| Compound | Symmetry | System | Functional | Remark | Result |
|---|---|---|---|---|---|
| α-cristobalite SiO2(101) slab bearing 4.9 single silanols (≡Si-OH) per square nanometer of surface | - | band of the bend of OH bonded to Zr (mixed with the motion of the slab's own bonds; torsion of OH bonded to Si; one mode per cell) at the reacting site before the step Zr-O-H* + HfCl4 → Zr-O-HfCl3* + HCl (earlier: ZrCl4 binds at O-H and loses Cl as HCl, then H2O replaces the grafted group's Cl with OH, releasing HCl (three times)), lateral cell size 1.6 nm² | rev-vdW-DF2 | such values missed their lab check in r2SCAN+rVV10; less sure, as it couples to atoms that were held | harmonic wavenumber 626 cm⁻¹ |
| monoclinic HfO2 | P21/c | Ba on Hf's site next to S on O's site, charge +4, at a 3-fold site of O, C1 symmetry, local vibrational mode: the 2nd highest of 3, mainly a stretch of O-S | HSE06 at r2SCAN's lattice | its lab check passed, but had no case like this | harmonic wavenumber 978 cm⁻¹ |
| a-InGaZnO4 with 6.9 surface OH sites per nm² | - | band of the torsion of OH bonded to Ga (one mode per cell) at the reacting site before the step O-HfCl3* + H2O → O-HfCl2(OH)* + HCl (earlier: HfCl4 binds at O-H and loses Cl as HCl), lateral cell size 1.2 nm² | r2SCAN+rVV10 | such values missed their lab check in r2SCAN+rVV10; one small patch, and a learned potential made the glass; other bonds also changed, which the equation doesn't show | harmonic wavenumber 579 cm⁻¹; harmonic freq. (deuterated, H → D) 423 cm⁻¹ |
| Si(100)-(2×1):H with one H bonded to each Si of every dimer | - | gain peak (mostly the N-C stretch of CH3 bonded to N) in the infrared difference spectrum (after less before, reacting groups only, field normal to the surface, 20 cm-1 line width) of the step Si-H* + Hf(NEtMe)4 → Si-NEtMe* + HfH(NEtMe)3, lateral cell size 1.2 nm² | r2SCAN+rVV10 | the product may have lower forms | harmonic wavenumber 1017 cm⁻¹ |